L12 VRh$_3$(211) surface / r2SCAN / surface energy: 2.8 J/m2
ZrTeO$_4$(031) surface in C2/c, monoclinic / r2SCAN (remark: perhaps lowered by a distortion) / surface energy: 0.3 J/m2
BeWN$_2$(10-10) surface in P6$_3$mc, hexagonal / r2SCAN+rVV10 / surface energy: 2.8 J/m2
LiMg2Ag in Fm-3m, (331) surface / r2SCAN / surface energy: 0.9 J/m2